First-principles data

| compound | symmetry | system | functional | remark | result | experiment |
|---|---|---|---|---|---|---|
| CrNV$_{2}$Zn | No. 123 | lattice parameters set to CrFe$_{2}$ZnN values | PBEsol+SOC | - | DOS within ~0.2 eV of E$_{F}$ 1.231 states/eV per atom; max. atomic spin moment m$_{s}$ 0.044 Bohr magnetons | - |
| C$_{24}$H$_{12}$Cl$_{4}$N$_{4}$O$_{2}$S$_{8}$ | No. 2 | at 6 gigapascals | r²SCAN | - | DOS within ~0.4 eV of E$_{F}$ 0.065 states/eV per atom | - |
| FeCo2Zn | Fm-3m | - | SevenNet-0 (machine-learned potential) | - | G$_{Hill}$ 51.20 GPa; VRH-averaged elastic modulus E 138.9 GPa; elastic stiffness c11 193.0 GPa; elastic stiffness c12 146.3 GPa; elastic stiffness c44 85.97 GPa; isotropic Poisson ratio (VRH) 0.357 | - |
| B$_{2}$Ta | No. 166 | - | r²SCAN | - | volumetric mass density 11.48 g/cm3; average nearest-neighbour interatomic distance 1.957 Å; cell length a 3.048 Å; lattice parameter c 21.85 Å; ⟨d⟩ from the Ta site to its 10 NNs 2.412 Å | B2Ta (AlB2 type, P6/mmm): density = 12.6 g/cm³ (X-ray) |
| Cl$_{3}$InK | No. 148 | - | GGA-PBEsol | - | elastic stiffness c13 14.01 GPa; elastic stiffness c33 20.51 GPa; elastic stiffness c44 6.60 GPa; isotropic Poisson ratio (VRH) 0.363; longitudinal sound velocity v$_{l}$ (polycrystalline) 3.067 km s⁻¹; v$_{t}$ (polycrystal) 1.423 km s⁻¹ | - |
| Ga$_{2}$Mg$_{2}$S$_{2}$Se$_{3}$ | No. 164 | - | r²SCAN+rVV10 | - | volume 22.0 Å^3/atom | - |
| MoNb$_{11}$ | No. 65 | - | PET-OMat-S (machine-learned potential) | - | bulk modulus B$_{0}$ 176 GPa | - |
| Cu$_{2}$S$_{4}$SnZn | No. 5 | - | LDA | - | energy relative to the I$\bar{4}$2m ordering -2.623 meV/atom | - |
| TiP-type AsHf | - | +2% (0001) biaxial strain | r²SCAN | - | (0001) out-of-plane strain -1.838 % | - |
| C$_{16}$Co$_{3}$CrNO$_{14}$ | No. 11 | at 6 gigapascals | rVV10 | doubtful: the cell isn't fully relaxed | hole effective mass (harmonic mean over directions) 4.269 mₑ | - |
| B$_{2}$InN$_{4}$Sc | No. 156 | - | vdW-DF | - | m$_{e}$* 0.40 mₑ | - |
| AgIMg$_{2}$O$_{6}$ | No. 146 | ordered R3 structure with 25% unlike-atom pairs | vdW-DF-cx | - | calculated band gap 0.40 eV | - |
| C4H12Al2B12Cl12 | P21/c | - | HSE06+D3 | - | calculated band gap 4.51 eV | - |
| Co$_{2}$P$_{2}$Ti | No. 139 | - | optPBE-vdW | - | DOS within ~0.2 eV of E$_{F}$ 0.682 states/eV per atom; spin polarisation near the Fermi level 21.48 %; max. atomic spin moment m$_{s}$ 0.437 Bohr magnetons; magnetocrystalline anisotropy energy (positive for an easy axis) 0.010 meV/atom; volumetric magnetocrystalline anisotropy K$_{mc}$ (positive for easy axis, negative for easy plane) 0.126 MJ/m³; orbital moment m$_{orb}$ of the most strongly magnetic element 0.015 Bohr magnetons | - |
| CoGa$_{5}$La$_{3}$ | No. 189 | - | PET-OMat-S (machine-learned potential) | - | formation energy from the elements -0.54 eV per atom | - |
| CoF$_{6}$Rh | No. 148 | - | optPBE-vdW | - | calculated band gap 0.00 eV | - |
| C$_{10}$H$_{24}$Cu$_{2}$N$_{4}$O$_{8}$ | No. 2 | at 2 gigapascals | HSE06+D3(BJ) | not the ground state; doubtful | hole effective mass (harmonic mean over directions) 2.227 mₑ | - |
| H4CuO2Cl2 | Pmna | at 7.5 GPa | r²SCAN+D3(BJ) | - | max. atomic spin moment m$_{s}$ 0.662 Bohr magnetons | - |
| AlMn | No. 74 | treated as non-magnetic | AM05 | - | DOS within ~0.4 eV of E$_{F}$ 1.323 states/eV per atom | - |
| HgI | No. 139 | - | HSE06+D3 | - | volumetric mass density 7.306 g/cm3; average nearest-neighbour interatomic distance 2.678 Å; cell length a 5.045 Å; lattice parameter c 11.70 Å; average I-site bond length (first coordination sphere) 2.733 Å | density = 7.7 g/cm³ (tetragonal, 298 K), a = 4.93 Å (tetragonal) |
| GeHf$_{2}$NbO$_{8}$ | No. 65 | - | r²SCAN | - | bulk modulus B$_{0}$ 214 GPa | - |
| S | No. 221 | - | vdW-DF3-opt1 | - | DOS within ~0.2 eV of E$_{F}$ 0.460 states/eV per atom | - |
| Au$_{3}$Nb$_{4}$ | No. 191 | - | HSE | - | DOS within ~0.2 eV of E$_{F}$ 0.811 states/eV per atom; G$_{Hill}$ 65.50 GPa; VRH-averaged elastic modulus E 176.3 GPa; elastic stiffness c11 275.1 GPa; elastic stiffness c12 188.4 GPa; elastic stiffness c13 116.9 GPa | - |
| Hf2SnS5Se | P3m1 | - | r²SCAN+D3(BJ) | - | optical absorption threshold at 10 per micron 2.179 eV; reflectivity R(λ = 589 nm) 33.57 %; refractive index at 589 nm 3.725; refractive index at 193 nm 2.447; k (193 nm) 1.769 | - |
| Ba$_{2}$GeO$_{6}$Sn | No. 123 | +1.2% (001) biaxial strain | GGA-PBEsol | - | calculated band gap 0.00 eV | - |
| AuSb | No. 11 | - | optPBE-vdW | - | DOS within ~0.2 eV of E$_{F}$ 0.479 states/eV per atom; average band velocity magnitude at E$_{F}$ 10.12 10⁵ m/s | - |
| B$_{4}$Nb$_{3}$Ta | No. 221 | +0.8% uniaxial strain parallel to [110] | GGA-PBEsol | - | volume 12.0 Å^3/atom | - |
| Au$_{4}$Si | No. 129 | - | GAM | - | DOS within ~0.2 eV of E$_{F}$ 0.342 states/eV per atom | - |
| Cl$_{4}$GaHg | No. 2 | - | rev-vdW-DF2 | - | calculated lowest direct bandgap 2.689 eV | - |
| rock-salt GaP | Fm-3m | - | r²SCAN | - | bulk modulus B$_{0}$ 99 GPa | GaP (F-43m): bulk modulus = 89.3 GPa |
| SSe$_{5}$Sn$_{2}$V | No. 156 | - | LDA | doubtful: it includes the strain energy of another functional's geometry | formation energy from the elements -0.41 eV per atom | - |
| Ti4AlC2O | P-6m2 | - | HSE | - | bulk modulus B$_{0}$ 187 GPa | - |